DFT results

At the r²SCAN+rVV10 level, a neutral Pt-on-Nb antisite (Pt_Nb) in HfNbPtS6 (P3m1) (36 atoms per supercell, pure elements as reference) shows a formation energy of 2.98 eV.
According to r²SCAN, a neutral vacant Cl site (Va_Cl) (site 2 of 2) in Na2AgPbCl6 (R3) (30 atoms per supercell, pure elements as reference) has a formation energy of 0.77 eV.
According to GGA-PBEsol, a neutral Cu interstitial in Pb5S2Se3 (C2/m) (30-atom cell, from the pure elements) has a formation energy of 1.26 eV.
According to DFT-LDA, the neutral Sb self-interstitial (Sb_i) in Ga6AlAs6Sb (R3m) (42 atoms per supercell, pure elements as reference) (remark: doubtful: it includes the strain energy of another functional's geometry) has a formation energy of 3.57 eV.
At the N12 level, a neutral Ta vacancy in TaIr5 (Cmmm) (36-atom cell, Ta-rich) (remark: doubtful: it includes the strain energy of another functional's geometry) shows a formation energy of 5.20 eV.
According to HSE, a neutral In-on-Sb antisite (In_Sb) in In2B2As3Sb (Cm) (48 atoms per supercell, pure elements as reference) (remark: doubtful: it includes the strain energy of another functional's geometry) has a formation energy of -0.43 eV.
At the r²SCAN level, a neutral vacant Se site (Va_Se) (next to 3 Cd and 1 Hg) in CdHgSSe (Cm) (32 atoms per supercell, pure elements as reference) shows a formation energy of 2.10 eV.
At the BEEF-vdW level, a neutral vacant Ag site (Va_Ag) (site 1 of 3) in Ba5Ag3 (Fmmm) (supercell of 32 atoms, under barium-rich conditions) (remark: doubtful: it includes the strain energy of another functional's geometry) shows a formation energy of 0.45 eV.
At the r²SCAN level, a neutral vacant Zn site (Va_Zn) (site 4 of 4) in HgZn4S4Se (Cm) (30 atoms per supercell, pure elements as reference) shows a formation energy of 4.32 eV.
At the OFR2 level, a neutral Ti-on-Fe antisite (Ti_Fe) (site 2 of 3) in Ti4Fe3Pd (P4/mmm) (32 atoms per supercell, pure elements as reference) (remark: doubtful: it includes the strain energy of another functional's geometry) shows a formation energy of 0.62 eV.
According to GGA-PBEsol, a neutral W vacancy (next to 1 Mo and 7 W) in W4Mo3 (R3m) (28-atom cell, Mo-rich) has a formation energy of 3.44 eV.
According to GGA-PBEsol, a neutral vacant Hf site (Va_Hf) (site 3 of 3) in Hf3Ta3NbC7 (P1) (28 atoms per supercell, pure elements as reference) (remark: doubtful: it relaxed to a cell whose proportions differ from the given one's by over 8%) has a formation energy of 6.72 eV.
At the HSE level, a neutral vanadium-on-W antisite in VWCr2 (P4/mmm) (32 atoms per supercell, pure elements as reference) (remark: doubtful: it includes the strain energy of another functional's geometry) shows a formation energy of 0.03 eV.
At the GGA-PBEsol level, a neutral vacant N site (Va_N) in Zr6C3N2 (C2/m) (33 atoms per supercell, pure elements as reference) shows a formation energy of 3.89 eV.
According to HSE, a neutral Pd-on-Al antisite (Pd_Al) in Hf2PdAl3 (P6_3/mmc) (36 atoms per supercell, pure elements as reference) (remark: doubtful: it includes the strain energy of another functional's geometry) has a formation energy of -0.41 eV.
According to HSE, a neutral vacant Hf site (Va_Hf) in HfZrNb2N4 (P3m1) (32 atoms per supercell, pure elements as reference) (remark: doubtful: it includes the strain energy of another functional's geometry) has a formation energy of 3.14 eV.
At the r²SCAN level, a neutral Mg-on-Rh antisite (Mg_Rh) in MgRh2Ga4 (P4_2/mnm) (28 atoms per supercell, pure elements as reference) shows a formation energy of 1.93 eV.
According to optPBE-vdW, a neutral Mg-on-Pt antisite (Mg_Pt) (site 3 of 5) in Mg3Pt12Ge (P4/mmm) (32 atoms per supercell, pure elements as reference) (remark: doubtful: it includes the strain energy of another functional's geometry) has a formation energy of -0.73 eV.
According to r²SCAN, a neutral Bi vacancy in Zr10Ga3Bi3 (P-62m) (32-atom cell, from the pure elements) has a formation energy of 3.30 eV.
According to GGA-PBEsol, a neutral vacant Pd site (Va_Pd) (site 4 of 7) in Pt3Pd13 (Amm2) (supercell of 32 atoms, under palladium-rich conditions) has a formation energy of 1.44 eV.
At the SevenNet-l3i5+D3(BJ) (machine-learned potential) level, a neutral Se interstitial in Mg3Cd3S2Se4 (P3m1) (36-atom cell, from the pure elements) shows a formation energy of 1.28 eV.
According to GGA-PBEsol, a neutral vacant In site (Va_In) in La5Ag2In (I4/mcm) (32 atoms per supercell, pure elements as reference) has a formation energy of 2.01 eV.
According to PET-OMAD-S (machine-learned potential), a neutral vacant Ti site (Va_Ti) (11-fold site) in Ti6AlAs2 (P31m) (27 atoms per supercell, pure elements as reference) (remark: doubtful: a label or description may not fit the structure that was computed) has a formation energy of 0.32 eV.
According to r²SCAN+SOC, a neutral vacant N site (Va_N) (next to 6 Mo) in Ti2Mo6CN3 (C2) (36 atoms per supercell, pure elements as reference) (remark: doubtful: it includes the strain energy of another functional's geometry) has a formation energy of 1.71 eV.
At the optPBE-vdW level, a neutral vacant Ag site (Va_Ag) in Sc4Ag2ZnAl (R-3m) (32 atoms per supercell, pure elements as reference) (remark: doubtful: it includes the strain energy of another functional's geometry) shows a formation energy of 1.34 eV.
At the HSE level, a neutral vacant Ti site (Va_Ti) (site 1 of 2) in Ti3C2O (C2/m) (36 atoms per supercell, pure elements as reference) (remark: doubtful: it includes the strain energy of another functional's geometry) shows a formation energy of 4.70 eV.
At the BLYP level, a neutral vacant Ge site (Va_Ge) in Hf2TaGe2 (P4/mbm) (30 atoms per supercell, pure elements as reference) (remark: doubtful: it includes the strain energy of another functional's geometry) shows a formation energy of 2.09 eV.
According to BEEF-vdW, a neutral vacant Br site (Va_Br) (site 1 of 2) in WTlOBr4 (C2/m) (28 atoms per supercell, pure elements as reference) (remark: doubtful: it includes the strain energy of another functional's geometry) has a formation energy of 2.11 eV.
According to PET-OMat-S (machine-learned potential), a neutral Zn-on-Ga antisite (Zn_Ga) (site 5 of 6) in ZnGa6SnN8 (Pm) (32 atoms per supercell, pure elements as reference) has a formation energy of 1.55 eV.
At the GGA-PBEsol level, a neutral N interstitial defect (N_i) in Mn2AuC (P6_3/mmc) (32 atoms per supercell, pure elements as reference) shows a formation energy of 1.36 eV.
According to optPBE-vdW, the neutral Sr self-interstitial (Sr_i) in SrCu3O4 (P4/mmm) (32 atoms per supercell, pure elements as reference) (remark: doubtful: it includes the strain energy of another functional's geometry) has a formation energy of -3.20 eV.
At the HSE level, a neutral B-on-Al antisite in AlBN2 (R3m) (52-atom cell, from the pure elements) shows a formation energy of -0.01 eV.